Computed values

rhombohedral Ga2O3(01-12) on top of NiSi(001); r2SCAN+rVV10 (remark: this method missed its lab check); static permittivity of the film along the normal 13.6